Calculated properties

## C₁₇H₁₃ClCuN₄O₄ (P-1, #2)
r2SCAN+rVV10 results
avg. Bader vol. (Cu): 10.6 Å^3
avg. Bader vol. (C): 9.7 Å^3
avg. Bader vol. (O): 16.5 Å^3
avg. Bader vol. (N): 10.8 Å^3
avg. Bader vol. (H): 5.8 Å^3
avg. Bader vol. (Cl): 34.4 Å^3

## Pa₂PoO₇ (R-3m, #166)
DFT-r2SCAN results
valence-band separation E_v1 − E_v2: 0.32 eV